{"formula": "Fe6In2SnPb3", "sg": "Imm2", "case": "at 3 GPa", "xc": "r2SCAN+rVV10", "remark": "not the ground state", "magnetic moment [μB/atom]": 1.17}
{"formula": "Li2CrBr4", "sg": "C2/m", "case": "+0.8% biaxial strain in the (010) plane", "xc": "HSE06 hybrid DFT", "magnetic moment [μB/atom]": 0.00}
{"formula": "Y2CoMnO6", "sg": "R-3", "xc": "HSEsol", "magnetic moment [μB/atom]": 0.40}
{"formula": "TaCo2", "sg": "I4/mmm", "xc": "vdW-DF-cx", "magnetic moment [μB/atom]": 0.64}
{"formula": "Co2Fe", "sg": "I4/mcm", "xc": "DFT (PBEsol)", "magnetic moment [μB/atom]": 1.56}
{"formula": "Mn3Al2Si", "sg": "Cmmm", "case": "on the lattice of Mn3Al2Ge", "xc": "HSEsol", "magnetic moment [μB/atom]": 1.58}
{"formula": "Pd6NiAg", "sg": "P4/mmm", "case": "+0.5% uniaxial strain along [001]", "xc": "DFT (PBEsol)", "remark": "doubtful", "magnetic moment [μB/atom]": 0.16}
{"formula": "ReNiSn", "sg": "F-43m", "case": "on the lattice of MnNiSn", "xc": "PBEsol+SOC", "magnetic moment [μB/atom]": 0.56}
{"formula": "BaVAs2O8", "sg": "C2/m", "case": "+0.5% biaxial strain in the (001) plane", "xc": "r2SCAN meta-GGA", "magnetic moment [μB/atom]": 0.08}
{"formula": "MnNiSi", "sg": "Cm", "measured": "MnNiSi (orthorhombic Co2P type, Pnma): saturation moment per atom = 0.837 μB (powder, Faraday method)", "xc": "DFT (PBEsol)", "magnetic moment [μB/atom]": 0.00}
{"formula": "LaMnNP", "sg": "P4/nmm", "case": "spins alternating (110) planes", "xc": "r2SCAN meta-GGA", "magnetic moment [μB/atom]": 0.00}
{"formula": "CuTaVO6", "sg": "P1", "xc": "DFT (PBEsol)", "remark": "not the ground state", "magnetic moment [μB/atom]": 0.11}
{"formula": "dichromium triselenide", "sg": "P-31c", "xc": "vdW-DF", "magnetic moment [μB/atom]": 1.20}
{"formula": "MnGeSe3", "sg": "Cmcm", "xc": "MGGAC", "magnetic moment [μB/atom]": 0.75}
{"formula": "LiFeBr2I2", "sg": "C2", "case": "+1.5% biaxial strain in the (001) plane, other dimensions held", "xc": "HSE06 hybrid DFT", "magnetic moment [μB/atom]": 0.00}
{"formula": "Mo5CoPd3Pt", "sg": "Pmm2", "case": "on the lattice of Cu5CoPd3Pt", "xc": "DFT (PBEsol)", "magnetic moment [μB/atom]": 0.02}